Calculated properties

According to PBEsol on rescaled r2SCAN geometries, an additional O atom in a-Ni55W45 (in one cell, at the highest saddle of the easiest endless path, with nearby atoms W 1.99, W 2.00, W 2.03, Ni 2.28, W 2.39 Å away, without zero-point energy) (remark: not checked against measurements; for H in metallic glasses such barriers are mostly above the measured ones; a learned potential made the glass) has an activation energy of permeability (per atom, from triplet-state O2 gas) of -0.62 eV and a diffusion barrier of 1.78 eV.
At the HSE06 hybrid DFT level, Cl on O's site next to F on O's site in α-Al2O3 in R-3c (charge +1, spin 1/2, about C1 symmetry, nucleus: O with 4 Al at 1.85 to 1.98 Å, 1.85 Å from the atom with the most spin) (remark: this charge is never the stable one) shows a ¹⁷O A_iso of -55.2 MHz, a ¹⁷O dipolar hyperfine coupling T (A∥ = a_iso + 2T) of -3.61 MHz, a ¹⁷O quadrupolar coupling constant CQ of 2.69 MHz, an EFG asymmetry parameter η of 0.33, a spin-up minus spin-down electron count in the atom's Voronoi cell of 0.031 electrons and a s-orbital spin population in the atom's PAW sphere of 0.006 electrons.
According to HISS, interstitial O near the interface of amorphous HfO2 on amorphous In2O3 (2.4 Å into the amorphous HfO2 from interface 1, bonded to 1 Hf + 2 O at charge +2, bonded to 2 Hf + 2 In at charge -2) (remark: one site in one model; the defect moves or rebonds away from this site; its depth differs with its charge; the same calculation in HSE06 missed its lab check) has an ε(+2/+1) − E_VBM, a-In2O3 of 0.89 eV.
At the DFT (PBEsol) level, the band of the bend of OH bonded to Ga and In (the highest in wavenumber of 3 such; one mode per cell) at the reacting site after the step O-H* + AlMe3 → O-AlMe2* + CH4 on amorphous InGaZnO4 with 6.9 OH/nm² (simulation cell of 1.2 nm²) (remark: not checked against measurements; one small patch, and a learned potential made the glass; the product may have lower forms; rough, from few k-points) shows an IR intensity per cell summed over both in-plane directions of 54 km/mol.